Simulation summary

| formula | case | method | remark | atoms-in-molecules (AIM) charge on Ru in the ground state [e] | Bader charge on Ru in the core-hole state, including the charge of the hole [e] |
|---|---|---|---|---|---|
| 0.25 ML O(hcp)/Ru(0001)-(2×2) | surface Ru atom (bonded to 2 O and 9 Ru, and to Ti of the adsorbate; 1.3 Å below the adsorbate-free surface's top heavy atom) beside reacted TiCl4 (split into Cl3Ti (on O and Ru) and Cl (on Ru)), adsorbate coverage of 0.99 per nm² | r²SCAN on r²SCAN+rVV10 geometries | other products may be lower | 0.22 | -0.09 |
| clean (110)-oriented RuAl surface | surface Ru atom (bonded to 6 Al and 4 Ru, and to 2 Cl of the adsorbate; 0.2 Å above the adsorbate-free surface's top heavy atom) beside reacted GeCl4 (split into ClGe (on Ru) and 3 × Cl (on Al and Ru)), adsorbate coverage of 1.00 per nm² | r²SCAN on r²SCAN+rVV10 geometries | other products may be lower | -1.17 | -1.07 |